Computed values

SrScB4C4 (P4/m) / PBEsol / density: 3.638 g/cm³ / mean distance to the nearest neighbour: 1.753 Å / lattice constant a: 5.342 Å / lattice constant c: 3.581 Å / mean distance from the Sc site to its 16 nearest neighbours: 2.693 Å
ZnMg3O4 (#123) / PBE / computed band gap: 2.51 eV
Zr2ScC3 (#139), +4.5% biaxial strain parallel to (110) / LDA / volume: 13.2 Å³/atom
ZrTiO4 (Pmma), -4.5% biaxial strain in the (001) plane / r²SCAN / lowest optical phonon at the zone centre (negative if imaginary): -134.1 cm⁻¹ / mean electronic relative permittivity: 4.941 / long-wavelength refractive index (mean over directions): 2.223 [expt.: ZrTiO4 (Pbcn): refractive index 2.2 (film, at 500 nm)]